MgSiO3 ilmenite, As substituting for Mg, 1 in every 8 substituted by PET-OMat-S (machine-learned potential) → ΔE_sub 7.45 eV
CrSbS3 [Pnma], P substituting for S (next to 2 Cr and 1 Sb), 1 in 24 by r2SCAN+rVV10 (remark: doubtful: it includes the strain energy of another functional's geometry) → ΔE_sub 2.04 eV
anti-ThCr2Si2-type La2BiO2, Ru substituting for Bi, 1 in every 5 substituted by PBEsol (remark: doubtful) → ΔE_sub 4.84 eV
TiMoS2Te2 [P-6m2], In substituting for Mo, 1 in 4 by MACE-MPA-0 (machine-learned potential) (remark: doubtful: it includes the strain energy of another functional's geometry) → ΔE_sub 2.55 eV
tetragonal As4 Ga2 Mg1 Sn1 [No. 121], Hg substituting for Ga, 1 in every 10 substituted by PBEsol → ΔE_sub 1.23 eV
famatinite Cu3SbS4 [No. 121], Li substituting for Sb, 1 in every 4 substituted by LDA (remark: doubtful: it includes the strain energy of another functional's geometry) → ΔE_sub -0.45 eV
triclinic Ga3 In5 S4 Se4 [No. 1], I substituting for Se (site 2 of 4), 1 in every 8 substituted by HSE06+D3(BJ) (remark: doubtful: it includes the strain energy of another functional's geometry) → ΔE_sub 1.66 eV
tetragonal Cr1 O4 Pd1 [No. 109], Mo substituting for Cr, 1 in every 4 substituted by HSE06 → ΔE_sub -1.22 eV
cubic Al1 Co3 [No. 225], Fe substituting for Co (next to 4 Al and 4 Co), 1 in every 24 substituted by HSE06 (remark: doubtful: it includes the strain energy of another functional's geometry) → ΔE_sub 0.13 eV
rhombohedral Sb2 Sn1 Te4 [No. 166], Ge substituting for Te (3-fold site), 1 in every 16 substituted by vdW-DF3-opt1 (remark: doubtful: it includes the strain energy of another functional's geometry) → ΔE_sub 0.84 eV
tetragonal Cd1 In2 O4 [No. 141], Tl substituting for Cd, 1 in every 4 substituted by r2SCAN → ΔE_sub 1.53 eV
CoPt3 [I4/mmm], Fe substituting for Co, 1 in 8 by vdW-DF2 (remark: doubtful: it includes the strain energy of another functional's geometry) → ΔE_sub -0.42 eV
Sc2Ti2N3 [P-1], S substituting for N (next to 3 Sc and 3 Ti), 1 in 15 by r2SCAN+D3(BJ)-ATM (remark: doubtful: it includes the strain energy of another functional's geometry) → ΔE_sub 1.83 eV
beta-K2SO4-type Ba2SiO4, Mg substituting for Ba (20-fold site), 1 in every 8 substituted by PBEsol → ΔE_sub 2.18 eV
B20 RuGe [P213], Si substituting for Ru, 1 in 16 by HSE06 (remark: doubtful: it includes the strain energy of another functional's geometry) → ΔE_sub 2.73 eV
Sn3Ge8Si [P3m1], As substituting for Si, 1 in 4 by MACE-MPA-0 (machine-learned potential) → ΔE_sub -0.04 eV
orthorhombic Al2 Sn1 Zr5 [No. 69], Hf substituting for Zr (14-fold site), 1 in every 20 substituted by PET-OMAD-S (machine-learned potential) → ΔE_sub 0.11 eV
orthorhombic Co1 Ni1 Si1 [No. 62], Cr substituting for Si, 1 in every 8 substituted by PET-OMat-S (machine-learned potential) → ΔE_sub 2.09 eV
hexagonal Ba1 Li1 Sb1 [No. 194], Zn substituting for Li, 1 in every 8 substituted by HSE06 (remark: doubtful: it includes the strain energy of another functional's geometry) → ΔE_sub 1.33 eV
A15 Ta3Au, Ir substituting for Au, 1 in every 8 substituted by HSE06 (remark: doubtful: it includes the strain energy of another functional's geometry) → ΔE_sub -2.21 eV
hexagonal Ba1 Ni3 [No. 194], Sr substituting for Ba, 1 in every 8 substituted by PBEsol → ΔE_sub -0.03 eV
Sc2C [P-3m1], Ca substituting for Sc, 1 in 18 by optB86b-vdW (remark: doubtful: it includes the strain energy of another functional's geometry) → ΔE_sub 1.21 eV
Ru2Al3 [I4/mmm], Au substituting for Al (next to 6 Al and 8 Ru), 1 in 15 by optB88-vdW (remark: doubtful: it includes the strain energy of another functional's geometry) → ΔE_sub 2.27 eV
In2GaSb3 [P21], Cd substituting for Ga, 1 in 4 by LDA (remark: doubtful: it includes the strain energy of another functional's geometry) → ΔE_sub 0.56 eV